Computed values

Within PBEsol, the B19 TiAu(110) surface (Pmma, No. 51) (t$_{film}$ = 3.6 Å) is found to have a density of electronic states g(E) within roughly 0.2 eV on either side of the Fermi level of 1.096 states/eV per atom, a spin polarisation near the Fermi level of 35.16 % and a largest on-site spin moment of 1.113 Bohr magnetons. Within PBE, the CoPdNi(110) surface (I4mm, No. 107) (t$_{film}$ = 9.2 Å) is found to have a density of electronic states g(E) within roughly 0.2 eV on either side of the Fermi level of 1.215 states/eV per atom, a spin polarisation near the Fermi level of -77.55 % and a largest on-site spin moment of 1.988 Bohr magnetons.